DFT results

orthorhombic K2Rb3CsBr6 (Cmmm) was studied in SevenNet-l3i5 (machine-learned potential), where its vt (polycrystal) equals 1.238 km/s and its Debye temperature (elastic) equals 124.2 K.
Within PBEsol, a (110)-oriented fluorite-type SrCl2 surface (Fm-3m) (7.3 Å film) is found to have an ionisation energy of 6.0 eV.
Within PBE, a neutral Fe(Mg) center (site 3 of 3) in tetragonal FeCdMg6O8 (P4/mmm) (32-atom cell) is found to have a D(E) averaged from about 0.4 eV below to about 0.4 eV above EF of 0.184 states/eV per atom, a spin polarization near EF of -92.97 %, a net spin magnetisation per cell of 12 Bohr magnetons and a max. atomic spin moment ms of 3.608 Bohr magnetons.
Within PBE, InAlPSb (P3m1) is found to have a cell volume per atom of 28 Å3/atom.
Within PBE, rhombohedral Nb2LiNaO6 (R3) (remark: doubtful: it includes the strain energy of another functional's geometry) is found to have a mixing enthalpy with respect to R-3 LiNbO3 and R-3 NaNbO3 of 9.014 meV per atom.
A W(Mo) center in hexagonal MoNbN2 (P-6m2) (1 in 9) was studied in PBEsol, where its D(E) averaged from about 0.4 eV below to about 0.4 eV above EF equals 0.412 states/eV per atom.
cubic CdO (Fm-3m) was studied in PBEsol (remark: doubtful), where its D(E) averaged from about 0.2 eV below to about 0.2 eV above EF equals 0.052 states/eV per atom.
a (11-20)-oriented trigonal Zn2SeS surface (P3m1) (3.9 Å film) was studied in r2SCAN, where its CBM depth below vacuum equals 3.0 eV.